Formula	Space group	System	Functional	Remark	Result
Sc₂IrInO₈	Cmmm	neutral vacant O site (next to 1 In, 1 Ir and 1 Sc), 24-atom supercell	HSE	-	density of states within about 0.4 eV of the Fermi energy 0.216 states/eV per atom
NbMoCr₄	F4̄3m	Re substitutional on Mo, substitution level 1/4	BLYP	-	density of states within about 0.4 eV of the Fermi energy 1.327 states/eV per atom
YZr3Al8	R3m	neutral Zr vacancy (next to 12 Al, 3 Y and 1 Zr), 36-atom cell	r²SCAN	-	density of states within about 0.4 eV of the Fermi energy 0.313 states/eV per atom
Pt₃SeTe₅	P31m	neutral vacant Te site (site 2 of 2), 27-atom supercell	SOGGA	doubtful: it relaxed to a cell whose proportions differ from the given one's by over 8%	density of states within about 0.4 eV of the Fermi energy 0.419 states/eV per atom
ordered Ba₀.₇₅Ca₀.₂₅	C2/m	Hf substitutional on Ca, substitution level 1/8	HISS	-	density of states within about 0.4 eV of the Fermi energy 1.352 states/eV per atom
Ti₅Nb₃C₂N₆	Pm	Sb substitutional on Nb (next to 1 C and 5 N), substitution level 1/6	BEEF-vdW	-	density of states within about 0.4 eV of the Fermi energy 0.414 states/eV per atom
Ba₂AuCu₃As₄	C222	P substitutional on As (site 1 of 3), substitution level 1/12	GAM	-	density of states within about 0.4 eV of the Fermi energy 0.371 states/eV per atom
ordered HfAs₀.₅P₀.₅	R3m	neutral vacant As site, 52-atom supercell	r²SCAN	-	density of states within about 0.4 eV of the Fermi energy 0.252 states/eV per atom
Sr2Bi3	C2/m	Sn substituting for Bi (9-fold site), 1 in 15	BLYP	-	density of states within about 0.4 eV of the Fermi energy 0.411 states/eV per atom
La₂Cu₃Ga₄Al	P4̄m2	Y substitutional on La, substitution level 1/8	r²SCAN	-	density of states within about 0.4 eV of the Fermi energy 0.410 states/eV per atom
ordered BaCu₂As₀.₅Sb₁.₅	C222	-	LDA	-	density of states within about 0.4 eV of the Fermi energy 0.343 states/eV per atom
Cu3Au-type NbIr₃	-	Pb substitutional on Ir, substitution level 1/24	r²SCAN	-	density of states within about 0.4 eV of the Fermi energy 0.390 states/eV per atom
Hf₃V₈Mo	Cm	-	r²SCAN	-	density of states within about 0.4 eV of the Fermi energy 1.593 states/eV per atom
Cr5Rh	P4/mmm	-	r2SCAN+rVV10	doubtful	density of states within about 0.4 eV of the Fermi energy 0.640 states/eV per atom; spin polarization near the Fermi level 73.88 %; largest on-site spin moment 2.717 Bohr magnetons
Nb3Rh7	P-1	neutral Nb-on-Rh antisite (site 1 of 4), 30-atom cell	r²SCAN	-	density of states within about 0.4 eV of the Fermi energy 0.681 states/eV per atom
LaYSc₆	P6̄m2	Zr substitutional on Sc (site 2 of 2), 16.7% Zr substitution	GGA-PBEsol	-	density of states within about 0.4 eV of the Fermi energy 1.569 states/eV per atom
Zr₅Pb₃Se	P6₃/mcm	-	SOGGA	-	density of states within about 0.4 eV of the Fermi energy 0.538 states/eV per atom
EuMgAl3	F222	-	GGA-PBEsol	-	density of states within about 0.4 eV of the Fermi energy 1.424 states/eV per atom; spin polarization near the Fermi level 79.53 %; G_VRH 38.96 GPa; isotropic Young's modulus in the Voigt–Reuss–Hill (VRH) scheme 94.71 GPa; largest on-site spin moment 6.818 Bohr magnetons; Poisson's ratio (Hill) 0.215
Ti₂Ta₅	I4/mmm	neutral C interstitial, 35-atom supercell	r2SCAN+D3(BJ)	-	density of states within about 0.4 eV of the Fermi energy 1.284 states/eV per atom
RuGa	P4/mmm	neutral Ru antisite on the Ga site, biaxial ε∥ = -1.5% on (001), 32 atoms/cell	LAK	-	density of states within about 0.4 eV of the Fermi energy 0.824 states/eV per atom
HfTi₄C₂N₃	R3m	-	HISS	-	density of states within about 0.4 eV of the Fermi energy 0.258 states/eV per atom
Y3AgPd8Bi4	I4/mmm	-	GGA-PBEsol	-	density of states within about 0.4 eV of the Fermi energy 0.452 states/eV per atom; ΔE_mix vs. P4/mmm YPd₂Bi and P4/mmm AgPd₂Bi 4.019 meV per atom
Zr₅Si₃N	P3̄1m	neutral vacant Zr site (17-fold site), 54-atom supercell	GGA-PBEsol	-	density of states within about 0.4 eV of the Fermi energy 0.458 states/eV per atom
Cs₄TlBi₃	Pmm2	neutral vacant Bi site (site 2 of 3), 32-atom supercell	r²SCAN	-	density of states within about 0.4 eV of the Fermi energy 0.480 states/eV per atom
Ru₅Ir₃AgCu	P3m1	Pd substitutional on Ir (site 1 of 3), 16.7% Pd substitution	OFR2	-	density of states within about 0.4 eV of the Fermi energy 1.036 states/eV per atom; spin polarization near the Fermi level 0.69 %; total spin moment ms of the cell 1.504 Bohr magnetons; largest on-site spin moment 0.716 Bohr magnetons
LaPtNiAl	R3m	neutral interstitial Ni, 32-atom supercell	GGA-PBEsol	-	density of states within about 0.4 eV of the Fermi energy 0.580 states/eV per atom
CaCo₂BP	I4mm	Mn substitutional on Co, substitution level 1/10	r2SCAN+rVV10	-	density of states within about 0.4 eV of the Fermi energy 0.431 states/eV per atom
SrNi₂Si₂	I4/mmm	-	HSE	-	density of states within about 0.4 eV of the Fermi energy 0.445 states/eV per atom
Ni₂Al₉	P2₁/c	neutral vacant Ni site, 44-atom supercell	SG4	-	density of states within about 0.4 eV of the Fermi energy 0.339 states/eV per atom
ScRhNi₂B	P4/mmm	-	GGA-PBEsol	-	density of states within about 0.4 eV of the Fermi energy 0.617 states/eV per atom
PdNiCuSn	I4̄m2	-	HSE	-	density of states within about 0.4 eV of the Fermi energy 0.326 states/eV per atom
Zr₅P₂Se₄	C2/m	-	HSE06+D3(BJ)	-	density of states within about 0.4 eV of the Fermi energy 0.257 states/eV per atom